{"formula": "Pd2Ag3", "sg": "R-3m", "xc": "HSE", "density of states within about 0.2 eV of the Fermi level [states/eV per atom]": 0.282}
{"formula": "ordered Mg0.5Zn1.5Pd", "sg": "P6/mmm", "xc": "MGGAC", "density of states within about 0.2 eV of the Fermi level [states/eV per atom]": 0.311}
{"formula": "ScRhCuSi2", "sg": "I-4m2", "xc": "DFT-LDA", "density of states within about 0.2 eV of the Fermi level [states/eV per atom]": 0.647}
{"formula": "La2Cu2Zn", "sg": "Immm", "xc": "r²SCAN+rVV10", "density of states within about 0.2 eV of the Fermi level [states/eV per atom]": 0.718}
{"formula": "L12 MnPt3", "sg": "Pm-3m", "case": "(111) in-plane biaxial strain of -1%", "xc": "GGA-PBEsol", "density of states within about 0.2 eV of the Fermi level [states/eV per atom]": 0.821, "mean Fermi velocity [10⁵ m/s]": 4.013, "spin polarisation near the Fermi level [%]": 31.83, "largest spin moment on one atom [μB]": 3.739, "energy relative to the unstrained cell [meV/atom]": 4.259, "mean in-plane stress, positive in tension [GPa]": -4.870, "experiment": "unstrained MnPt3 (Pm-3m): ordered moment 3.6 μB (for Mn)"}
{"formula": "YFeSi", "sg": "P4/nmm", "xc": "vdW-DF-cx", "density of states within about 0.2 eV of the Fermi level [states/eV per atom]": 0.938}
{"formula": "ScGe", "sg": "Cmcm", "xc": "r²SCAN", "density of states within about 0.2 eV of the Fermi level [states/eV per atom]": 0.470, "mean Fermi velocity [10⁵ m/s]": 4.775, "Drude plasma energy (mean over directions) [eV]": 3.961, "resistivity times mean free path, ρλ (mean over directions) [10⁻¹⁶ Ω m²]": 16.03}
{"formula": "cubic Pt3Al", "xc": "r²SCAN-L", "density of states within about 0.2 eV of the Fermi level [states/eV per atom]": 0.723, "mean Fermi velocity [10⁵ m/s]": 3.823}
{"formula": "VZn3", "sg": "Fm-3m", "xc": "PBEsol+SOC", "density of states within about 0.2 eV of the Fermi level [states/eV per atom]": 0.733, "largest orbital moment on one atom, in size [μB]": 0.050}
{"formula": "Nb5Hf", "sg": "C2/m", "case": "-0.5% uniaxial strain along [100]", "xc": "HSE12s+SOC", "density of states within about 0.2 eV of the Fermi level [states/eV per atom]": 1.163, "energy relative to the unstrained cell [meV/atom]": 0.085, "uniaxial stress, positive in tension [GPa]": -0.608}
{"formula": "Sn3Si6C", "sg": "Imm2", "case": "(001) in-plane biaxial strain of +2%", "xc": "AM05", "density of states within about 0.2 eV of the Fermi level [states/eV per atom]": 0.147}
{"formula": "CGe7", "sg": "Pmm2", "xc": "GGA-PBEsol", "density of states within about 0.2 eV of the Fermi level [states/eV per atom]": 0.071, "shear modulus (Hill average) [GPa]": 55.54, "Young's modulus (Hill average) [GPa]": 135.5, "Poisson's ratio (Hill average)": 0.220, "Vickers hardness (empirical estimate) [GPa]": 8.386, "longitudinal speed of sound in a polycrystal [km/s]": 5.304}
{"formula": "HfTa2CN2", "sg": "Immm", "xc": "LDA (VWN)", "density of states within about 0.2 eV of the Fermi level [states/eV per atom]": 0.312}
{"formula": "CuIn", "sg": "P63/mmc", "case": "-1.5% uniaxial strain along [1-100]", "xc": "GGA-PBEsol", "density of states within about 0.2 eV of the Fermi level [states/eV per atom]": 0.439, "mean Fermi velocity [10⁵ m/s]": 10.07, "energy relative to the unstrained cell [meV/atom]": 0.738, "uniaxial stress, positive in tension [GPa]": -0.706}
{"formula": "YAuSi", "sg": "P63mc", "xc": "HSE", "density of states within about 0.2 eV of the Fermi level [states/eV per atom]": 0.364}
{"formula": "Hf4N", "sg": "Cmmm", "case": "on the lattice of Ti4N", "xc": "GGA-PBEsol", "density of states within about 0.2 eV of the Fermi level [states/eV per atom]": 0.560}
{"formula": "LiPdP", "sg": "F-43m", "case": "keeping the CuPdP lattice", "xc": "r²SCAN", "density of states within about 0.2 eV of the Fermi level [states/eV per atom]": 0.495, "mean Fermi velocity [10⁵ m/s]": 7.553, "Drude plasma energy (mean over directions) [eV]": 7.359, "resistivity times mean free path, ρλ (mean over directions) [10⁻¹⁶ Ω m²]": 7.245}
{"formula": "YGa3", "sg": "Pm-3m", "case": "keeping the YAl3 lattice", "xc": "HSEsol", "density of states within about 0.2 eV of the Fermi level [states/eV per atom]": 0.369, "mean Fermi velocity [10⁵ m/s]": 7.827}
{"formula": "CdCoNiPb", "sg": "F-43m", "xc": "LAK", "density of states within about 0.2 eV of the Fermi level [states/eV per atom]": 0.352, "mean Fermi velocity [10⁵ m/s]": 6.749, "spin polarisation near the Fermi level [%]": -14.25, "largest spin moment on one atom [μB]": 1.857}
{"formula": "Al4NAs3", "sg": "Pmm2", "case": "on the lattice of Ga4NAs3", "xc": "SOGGA", "density of states within about 0.2 eV of the Fermi level [states/eV per atom]": 0.048}
{"formula": "ordered Ge0.25Sn0.75", "sg": "I-42d", "xc": "TASK", "density of states within about 0.2 eV of the Fermi level [states/eV per atom]": 0.007}
{"formula": "Mo2IrRh", "sg": "Pmm2", "xc": "HSE", "density of states within about 0.2 eV of the Fermi level [states/eV per atom]": 0.569, "mean Fermi velocity [10⁵ m/s]": 6.446}
{"formula": "Ti6Al2N", "sg": "Fm-3m", "xc": "r²SCAN+D3(BJ)", "density of states within about 0.2 eV of the Fermi level [states/eV per atom]": 1.253}
{"formula": "Ni2CoIn3", "sg": "Cmmm", "case": "on the lattice of Ni2AuIn3", "xc": "HISS", "density of states within about 0.2 eV of the Fermi level [states/eV per atom]": 0.308, "spin polarisation near the Fermi level [%]": -22.90, "largest spin moment on one atom [μB]": 1.935}